With HSE06-D3(BJ)//r²SCAN+rVV10, we obtain for the reaction O-H* + O-Sn(iPr)(NMe2)2* → (O)2Sn(iPr)(NMe2)* + HNMe2 (later ligand exchange; following O-H* + Sn(iPr)(NMe2)3 → O-Sn(iPr)(NMe2)2* + HNMe2; the grafted Sn is bonded to one O of the surface) on amorphous SiO2 with 4.1 OH per nm² (1.45 nm² cell) (remark: not checked against measurements; one patch of a glass that a learned potential made) a best-site reaction energy to the separated products of 0.41 eV.
Calculations on the reaction Ir(C2H4)(acac)* → Ir(C2H4)* + acac* on Ir(100) (acac: acetylacetonate) with RPBE//rev-vdW-DF2 (remark: this method puts whole depositions too far uphill) yield a reaction energy with each species adsorbed separately of -0.33 eV.